Calculations on a Ga atom (bonded to 4 O; 3.84 Å from the defect) at an O vacancy (charge +2; the missing O was bonded to 1 In and 2 Ga; nearest metals Ga at 1.7 Å, Ga at 2.0 Å, In at 2.5 Å, Ga at 3.0 Å and Ga at 3.0 Å) in a-InGaO (In:Ga = 1:2) with r2SCAN meta-GGA (remark: not checked against measurements; a learned potential made the glass; without the cell's charged background, about 0.2 eV higher per unit of positive charge; with the core hole its sign may differ) yield an initial-state gallium 1s core-electron binding energy minus its mean value in the film without defects of 0.20 eV and a defect-induced initial-state shift in the Ga 1s binding energy of the same atom of 0.06 eV.
Calculations on O_i in the interfacial region of HfO2 on Si(001) (0.7 Å into the Si from interface 1, the upper (001) face of Si against HfO2, bonded to 2 Hf + 1 Si at charge 0, bonded to 3 Hf at charge -2) with HSE06 hybrid DFT (remark: one site in one model; one charge is only metastable; includes a wider rearrangement of the stack; its rebonding leaves an atom further out short of a bond; the defect moves or rebonds away from this site; not converged with the cell's size; its depth differs with its charge; this method missed its lab check; includes rebonding) yield a mass-weighted displacement ΔQ between charge states 0 and -1 of 23.6 amu^½ Å.
With HISS, we obtain for a Li substitutional (Li_C) in diamond (carbon) (net spin 2 μB at charge +1 and 3 μB at charge 0) (remark: the spin is unsure) a mass-weighted displacement ΔQ between charge states +1 and 0 of 0.38 amu^½ Å and a maximum ionic displacement between the +1 and 0 charge states of 0.09 Å.
With r2SCAN+rVV10, we obtain for one P atom on free-standing monolayer 1H-MoS2 with O in place of one S of the upper face (at the transition state for passing through) (remark: bonds of the sheet break open) a harmonic frequency of the adsorbate's highest mode (frozen substrate) of 589 1/cm, a harmonic vib. freq. of the guest (2nd highest, frozen host) of 343 1/cm and an ω_harm of the guest (3rd highest mode, frozen sheet) of 285 1/cm.